Computed values

| Formula | Case | Theory | Remark | E(TS) − E(adsorbed reactants) [eV] | TS energy relative to isolated reactants [eV] | Reverse barrier [eV] |
|---|---|---|---|---|---|---|
| bare α-Al2O3(0001) | reaction SiH2Cl2 → SiH2Cl* + Cl* (dissociative adsorption), lateral cell size 1.37 nm² | RPBE//r2SCAN+rVV10 | r2SCAN+rVV10 missed its lab check on barriers | 0.19 | 0.20 | 1.15 |